Simulation summary

bixbyite In₂O₃ [Ia3̄], Ti_In-Oᵢ complex, charge 0, spin 1/2, on the In site with 6 O at a mean 2.19 Å, about C1 symmetry, nucleus: In with 6 O at 2.12 to 2.27 Å, 2.64 Å from the atom with the most spin by hybrid DFT (HSE06) (remark: this charge is never the stable one; the isotropic part lacks core polarization) → smallest-magnitude principal component of the indium-115 hyperfine interaction -61.9 MHz, principal ¹¹⁵In hyperfine coupling constant of intermediate magnitude -66.7 MHz, largest-magnitude principal value of the ¹¹⁵In hyperfine tensor -67.4 MHz